DFT results

ordered BaSe₀.₅Te₀.₅ (Pmmn) | GW (G₀W₀@PBE) | calculated band-gap energy 2.58 eV
NbW2Mo (F-43m), (110) surface, 11.2 Å film | r2SCAN | calculated band-gap energy 0.00 eV